First-principles data

We ran PBEsol on Ge$_{2}$Hf$_{3}$SiN$_{8}$ [Pm] (remark: doubtful: the cell and its end members may not have kept one structure) and found that its mixing energy relative to GeSi$_{2}$N$_{4}$ and GeHf$_{2}$N$_{4}$ in the Pm structure is 31.22 meV atom⁻¹.
We ran r2SCAN on a (1 1 0)-oriented KNaSe surface [F-43m] (10.3 Å film) and found that its VBM depth below vacuum is 3.9 eV.
We ran LDA on ordered Hf$_{0.5}$Ti$_{0.5}$C [P4/mmm] (remark: doubtful: it includes the strain energy of another functional's geometry) and found that its formation energy from the elements is -0.9 eV atom⁻¹.
We ran PET-MAD-S 1.6 (machine-learned potential) on the (1 0 0) face of wakefieldite (YVO$_{4}$) (7.1 Å film) and found that its surface energy γ is 0.6 J/m^2.
When Pt2Pd2Te7S [P3m1] (far pair) is calculated with PW91, the DOS within ~0.4 eV of E$_{F}$ is 0.434 states/eV per atom.
We ran LDA on LaYGa$_{2}$O$_{6}$ [I-42m] and found that its effective mass of electrons is 0.81 mₑ.
We ran rev-vdW-DF2 on a sheet of ReAg$_{2}$Cl$_{6}$ [R-3] (1 layer) and found that its cleavage energy is 0.3 J/m^2.
When LuAlO$_{3}$ [R32] is calculated with MACE-MPA-0 (machine-learned potential), the formation energy from the elements is -3.4 eV atom⁻¹.
We ran MACE-MPA-0 (machine-learned potential) on CoPt$_{2}$Ni [Cmmm] and found that its polycrystalline shear modulus in the Voigt-Reuss-Hill approximation is 95.84 GPa, its aggregate Young's modulus Y (VRH) is 252.2 GPa and its Voigt-Reuss-Hill Poisson ratio ν$_{VRH}$ is 0.316.
When PtNiAl2 [Pmmm] is calculated with r2SCAN, the DOS within ~0.2 eV of E$_{F}$ is 0.359 states/eV per atom and the average Fermi velocity is 7.787 10⁵ m/s.
We ran LDA on the neutral point defect W$_{\mathrm{Pb}}$ in PbWO$_{4}$ [C2/c] (24-atom cell, from the pure elements) (remark: doubtful) and found that its defect formation enthalpy ΔH$_{f}$ is 3.9 eV.
When a (11-20)-oriented Hf$_{2}$TiCN$_{2}$ surface [P3m1] (9.5 Å film) is calculated with PBEsol, the work function φ is 3.3 eV.
When a neutral O vacancy (next to 1 Ge) in Hf2GeSiO8 [I-4] (24-atom cell) is calculated with PBEsol, the greatest distance moved by any host atom is 0.347 Å.
We ran LDA on ordered As$_{2}$S$_{1.5}$Se$_{1.5}$ [Cm] (remark: doubtful: it includes the strain energy of another functional's geometry) and found that its formation energy from the elements is -0.2 eV atom⁻¹.
We ran r2SCAN on the (11-20) surface of In3NP2 [P3m1] (5.9 Å film) and found that its computed electronic band gap is 0.8 eV.
When a neutral Cd vacancy in MgCdZn2O4 [Pm] (32-atom cell) is calculated with LDA, the total magnetization of the cell is 1.949 μB and the maximum site-projected spin moment is 0.267 μB.
When a sheet of TaNbMo$_{2}$S$_{8}$ is calculated with r2SCAN, the DOS within ~0.4 eV of E$_{F}$ is 0.410 states/eV per atom.
When the point defect Au$_{\mathrm{Zn}}$ in wurtzite ZnS [P6$_{3}$mc] (5.56% Au) is calculated with revPBE (remark: doubtful: the moment doesn't fit the electron count, so bands are partly filled on this k-mesh), the total magnetization of the cell is 0.832 μB and the maximum site-projected spin moment is 0.217 μB.
We ran PBEsol on PdRu [C2/m] and found that its V/N is 14 Å^3/atom.
When the neutral point defect V$_{\mathrm{Si}}$ in SrAg$_{2}$Si$_{2}$ [I4/mmm] (25-atom cell) is calculated with PBE, the DOS within ~0.4 eV of E$_{F}$ is 0.349 states/eV per atom.
When a (1 1 0)-oriented YSc$_{4}$N$_{5}$ surface [I4/m] (5.1 Å film) is calculated with LAK (remark: doubtful: it includes the strain energy of another functional's geometry), the surface energy γ is 2.2 J/m^2.
When ordered TiSi$_{0.875}$Ge$_{0.125}$ [C2/m] is calculated with PBE, the DOS within ~0.4 eV of E$_{F}$ is 0.588 states/eV per atom.
When Li$_{3}$Ga$_{2}$AlO$_{6}$ [C2/m] is calculated with PBE0@PBE, the computed electronic band gap is 7.0 eV.
We ran SevenNet-l3i5+D3(BJ) (machine-learned potential) on the point defect Hg$_{\mathrm{In}}$ (site 2 of 2) in In$_{2}$ScGaO$_{6}$ [R3] (1 in 8) and found that its substitution energy is 3.7 eV.
We ran LDA on Al$_{2}$NP [Pmn2$_{1}$] (remark: doubtful: the gap is so narrow that the bands may be inverted) and found that its effective mass of electrons is 0.38 mₑ.
We ran PBE on a (0 0 1)-oriented MnP-type NiSi surface [Pnma] (5.6 Å film) and found that its surface energy γ is 1.8 J/m^2.
When BiSb$_{3}$Se$_{3}$Te$_{3}$ [Pm] is calculated with PBE+D3(BJ), the average layer spacing d$_{avg}$ is 9.699 Å.
When a neutral I vacancy in rock-salt RbI [Fm-3m] (32-atom cell) is calculated with PBE+D3(BJ) (remark: doubtful: the moment doesn't fit the electron count, so bands are partly filled on this k-mesh), the total magnetization of the cell is 0.856 μB and the maximum site-projected spin moment is 0.134 μB.
When the neutral point defect V$_{\mathrm{Al}}$ (site 1 of 3) in h-TiAl$_{2}$ (36-atom cell, Al-rich) is calculated with SCAN (remark: doubtful: it includes the strain energy of another functional's geometry), the defect formation enthalpy ΔH$_{f}$ is 2.0 eV.
We ran PBE on Co$_{2}$ZrSi$_{2}$ [I4/mmm] and found that its DOS within ~0.4 eV of E$_{F}$ is 0.560 states/eV per atom.
When a sheet of 10H-PbI2 [P3m1] (1 layer) is calculated with PET-OMat-S+D3(BJ) (machine-learned potential), the formation energy from the elements is -0.9 eV atom⁻¹.
We ran r2SCAN on the neutral point defect V$_{\mathrm{Sc}}$ in ordered Sc$_{0.5}$Al$_{0.5}$N [P4/mmm] (32-atom cell) and found that its average outward breathing displacement of the defect's nearest neighbours is 0.042 Å and its greatest distance moved by any host atom is 0.074 Å.